BaSeP$_{2}$O$_{8}$ [C2/m], -1.5% equibiaxial strain in (001)
functional: BEEF-vdW
V/N: 14.2 Å³/atom

Ce$_{2}$Se$_{2}$BrCl [P$\bar{4}$m2], under uniaxial strain of +2% in the [001] direction, other dimensions fixed
functional: PBEsol+SOC
remark: doubtful: the average over energy may be far from the value at the Fermi level itself, and can even change the other way
density of states within about 0.2 eV of the Fermi energy: 2.781 states/eV per atom

C$_{6}$H$_{8}$Tl$_{2}$O$_{4}$ [P$\bar{1}$]
functional: TM
remark: doubtful: it includes the strain energy of another functional's geometry
ΔE$_{f}$: -0.32 eV per atom

Nb$_{6}$C$_{5}$P [P$\bar{3}$1m]
functional: GGA-PBEsol
V/N: 11.7 Å³/atom

CsAsCl$_{6}$ [R$\bar{3}$m]
functional: r²SCAN
V/N: 30.8 Å³/atom

CdHgAgSiS4 [I-4]
functional: r²SCAN
V/N: 24.0 Å³/atom

Cu$_{5}$RuAl$_{6}$ [Cmmm]
functional: GGA-PBEsol
elastic Debye temperature θ$_{D}$: 437.5 K

Zn$_{2}$Cd$_{3}$S$_{3}$Te$_{2}$ [R3m]
functional: PET-OMAD-S (machine-learned potential)
V/N: 26.0 Å³/atom

Ru$_{2}$Ge [P6$_{3}$/mmc]
functional: GGA-PBEsol
net spin moment: 0.26 μ_B/atom

GaAl$_{3}$AsSb$_{3}$ [P3m1], under biaxial strain of +2% in the (10$\bar{1}$0) plane, other dimensions fixed
functional: r²SCAN
elastic strain energy: 9.458 meV per atom
direction-averaged in-plane stress σ$_{ip}$ (positive for tension): 2.613 GPa

La3MnAlS7 [P63], spins ferromagnetic
functional: LDA+U
net spin moment: 0.42 μ_B/atom

Ta$_{2}$VW$_{3}$ [P4/mmm]
functional: r²SCAN
V/N: 16.0 Å³/atom

Cd$_{2}$Sn$_{2}$ZnSe$_{5}$ [R3m], at 1.5 GPa
functional: vdW-DF2
density of states within about 0.2 eV of the Fermi energy: 0.127 states/eV per atom

MgCuZn$_{2}$Se$_{4}$ [I$\bar{4}$2m], +1% [100] uniaxial strain
functional: GGA-PBEsol
remark: doubtful: the average over energy may be far from the value at the Fermi level itself, and can even change the other way
density of states within about 0.2 eV of the Fermi energy: 0.617 states/eV per atom

Al$_{4}$N$_{2}$AsSb [Pmm2]
functional: r²SCAN-L
computed bandgap energy: 0.00 eV

AgCdGaTe$_{3}$ [Cc]
functional: HSE
ΔE$_{f}$: -0.44 eV per atom